Calculated properties

hexagonal Y6IrSn2 (P-62m, no. 189)
functional: r²SCAN
field gradient Vzz (Sn): 2.38 ×10²¹ V/m²
field gradient's asymmetry (Sn): 0.00